Computed values

[band alignment (HSE06, as a correction to r²SCAN+rVV10)] Sn2Mg6NaK2RbO12 in C2/m, monoclinic, (001) face, against: ZnO: ΔEc relative to ZnO (HSE06) = 7.79 eV, hole barrier height Φh from ZnO (HSE06) = -5.30 eV, minimum band offset relative to ZnO (HSE06) = -5.30 eV